* amorphous In-Ga-Zn oxide (In:Ga:Zn = 2:1:3), O atom (bonded to 1 In, 1 Ga and 1 Zn; to 2 In, 1 Ga and 1 Zn without the defect; 2.51 Å from the defect) at an O vacancy (charge +2; the missing O was bonded to 1 Ga and 3 Zn; nearest metals Zn at 2.2 Å, Ga at 2.2 Å, Zn at 2.2 Å, Zn at 2.6 Å and Ga at 3.2 Å): HSE06 on r2SCAN geometries (remark: such values missed their lab check; a learned potential made the glass; includes a lasting rearrangement of the glass) ¹⁷O quadrupolar coupling constant C_Q -3.22 MHz
* CdI2-type HfS2, interstitial nickel (Ni_i): HSE06 hybrid DFT (remark: a lower state may be missing; a charge may not be stable; this method missed its lab check on levels) zero-phonon line for hole capture in charge state +1 1.27 eV, Franck–Condon shift for hole capture at charge +1 1.48 eV
* thermal ALD cycle Rh(CH2CHCH2)(CO)2 / purge / NH3 / purge for Rh on Rh(100), doses: 10 Pa for 2 s then 100 Pa for 10 s, with 5 s purges: a mean-field microkinetic model on rev-vdW-DF2 (worse than guessing on published processes) (remark: this model missed its lab check; the model has no sink for the precursor's carbon, so any that stays limits growth; saturation is unsure, as dense layers rebuild the surface; no growth of Rh, with solid C favoured; that may be false, as this functional puts deposition too far uphill) net per-cycle Rh growth at 100 °C 0.00 atoms/nm², net per-cycle Rh growth at 200 °C 0.00 atoms/nm², net per-cycle Rh growth at 300 °C 0.00 atoms/nm², net per-cycle Rh growth at 400 °C 0.14 atoms/nm²
* α-quartz SiO2 (space group P3221), C on O's site next to interstitial Cu, net spin 1 μB at charge 0 and 0 μB at charge -1, in a metastable form at charge -1: HSE06 hybrid DFT (remark: such values missed their lab check) free-to-bound emission linewidth at 0 K (electron capture in charge state 0) 0.59 eV, luminescence band width at 0 K for capture of a hole by the defect with charge -1 0.61 eV